Computed values

rMS-RPBEl run on Br1 I1 Pb1 [#62], (001) face, 10.6 Å film finished: ionization energy = 6.4 eV